We ran DFT-PBEsol on ordered In₀.₅GaAl₀.₅Se₃ in No. 146 (ε_[0001] = -2%, uniaxial) and found that its strain energy per atom is 2.693 meV per atom and its uniaxial tensile stress (negative in compression) is -1.880 GPa.

We ran SevenNet-0 (machine-learned potential) on C₈Hf₄W₃Zr in No. 8 ((001)-plane biaxial strain: -2.4%) and found that its strain energy per atom is 13.78 meV per atom and its mean in-plane stress (negative in compression) is -8.101 GPa.

We ran PBE+D3(BJ) on SSeSn in No. 12 ([010] axis strained by +1%, remaining dimensions unchanged) and found that its strain energy per atom is 0.822 meV per atom and its uniaxial tensile stress (negative in compression) is 1.077 GPa.

We ran DFT (LDA) on In4NAs3 in Pmm2 (+2% biaxial strain in the (010) plane) (remark: doubtful) and found that its strain energy per atom is 7.177 meV per atom.

We ran DFT-r2SCAN on skutterudite iridium triantimonide ([111] axis strained by +1.6%, remaining dimensions unchanged) and found that its strain energy per atom is 3.855 meV per atom and its uniaxial tensile stress (negative in compression) is 2.987 GPa.

We ran PET-MAD-S 1.6 (machine-learned potential) on AsGa₃NP in No. 8 ((001)-plane biaxial strain: +2%) and found that its strain energy per atom is 7.495 meV per atom and its mean in-plane stress (negative in compression) is 3.340 GPa.

When Al₂Th in No. 191 (ε_[0001] = +1.2%, uniaxial) is calculated with MACE-MPA-0 (machine-learned potential), the strain energy per atom is 0.598 meV per atom and the uniaxial tensile stress (negative in compression) is 0.712 GPa.

We ran DFT-PBEsol on Cu₂O₂Pb in No. 15 ([001], [010] shear strain component = +1.12%) and found that its strain energy per atom is 0.126 meV per atom and its stress in shear is 0.244 GPa.

We ran PBE+D3(BJ) on Bi₃SeTe₂ in No. 156 (-2.4% (0001) biaxial strain, out-of-plane dimension fixed) and found that its strain energy per atom is 12.64 meV per atom and its mean in-plane stress (negative in compression) is -2.766 GPa.

When ordered TiGe₀.₂₅Si₁.₇₅ in No. 5 ([001] axis strained by +2.4%, remaining dimensions unchanged) is calculated with PET-OMat-S (machine-learned potential), the strain energy per atom is 8.626 meV per atom and the uniaxial tensile stress (negative in compression) is 7.588 GPa.

When BiO₆Pb₂Ta in No. 38 ((100)-plane biaxial strain: +1.5%) is calculated with DFT-PBEsol, the strain energy per atom is 1.621 meV per atom and the mean in-plane stress (negative in compression) is 1.259 GPa.

We ran PET-OMat-S (machine-learned potential) on ζ-dimanganese nitride (ε_[001] = +2.4%, uniaxial) and found that its strain energy per atom is 3.569 meV per atom and its uniaxial tensile stress (negative in compression) is 4.980 GPa.

We ran rev-vdW-DF2 on HfS₄Sn in No. 156 ([11̄00], [112̄0] shear strain component = +2.25%) and found that its strain energy per atom is 1.836 meV per atom and its stress in shear is 1.157 GPa.

We ran PET-MAD-S 1.6 (machine-learned potential) on Co₆Ge₆Zr in No. 191 ((0001)-plane biaxial strain: +3%) and found that its strain energy per atom is 22.12 meV per atom and its mean in-plane stress (negative in compression) is 8.635 GPa.

We ran MACE-MPA-0 (machine-learned potential) on ordered Hf₀.₄Zr₀.₂Ti₀.₄N in No. 166 (ε_[0001] = +1.5%, uniaxial) and found that its strain energy per atom is 2.316 meV per atom and its uniaxial tensile stress (negative in compression) is 4.522 GPa.

When a 2D sheet of ordered NbMo₀.₅W₀.₅S₄ (+0.5% in-plane biaxial strain) is calculated with PET-OMat-S (machine-learned potential), the strain energy per atom is 0.704 meV per atom and the average in-plane stress (tensile positive) is 0.722 N/m.

We ran DFT-r2SCAN on ordered GeSe₀.₃₇₅Te₀.₆₂₅ in No. 8 ((001)-plane biaxial strain: +1.5%) and found that its strain energy per atom is 1.752 meV per atom and its mean in-plane stress (negative in compression) is 0.759 GPa.

We ran PET-OMAD-S (machine-learned potential) on Pb₃Si₅ in No. 38 ([001], [010] shear strain component = +3.6%) and found that its strain energy per atom is 2.282 meV per atom and its stress in shear is 0.786 GPa.

When MnO₆Sr₂Ti in No. 123 (+1.6% (001) biaxial strain, out-of-plane dimension fixed) is calculated with SevenNet-l3i5 (machine-learned potential) (remark: not the ground state), the strain energy per atom is 5.697 meV per atom and the mean in-plane stress (negative in compression) is 4.644 GPa.

When ordered InTe₀.₁₂₅S₀.₃₇₅Se₀.₅ in No. 156 (ε_[11̄00] = -2%, uniaxial) is calculated with PBE+D3(BJ), the strain energy per atom is 2.036 meV per atom and the uniaxial tensile stress (negative in compression) is -1.104 GPa.

We ran DFT-PBEsol on rutile titanium dioxide (ε_[001] = -1.5%, uniaxial) and found that its strain energy per atom is 2.907 meV per atom and its uniaxial tensile stress (negative in compression) is -6.118 GPa.

When ordered Mg₀.₅Hg₀.₅Se in No. 160 ((0001)-plane biaxial strain: +1.6%) is calculated with DFT-PBE, the strain energy per atom is 3.661 meV per atom and the mean in-plane stress (negative in compression) is 1.270 GPa.

When Co₂Si₂TiV in No. 11 ((001)-plane biaxial strain: -2%) is calculated with MACE-MPA-0 (machine-learned potential), the strain energy per atom is 8.855 meV per atom and the mean in-plane stress (negative in compression) is -5.686 GPa.

We ran PET-OMAD-S (machine-learned potential) on CaLaSn₆ in No. 123 ((110)-plane biaxial strain: -2%) and found that its strain energy per atom is 6.057 meV per atom and its mean in-plane stress (negative in compression) is -1.861 GPa.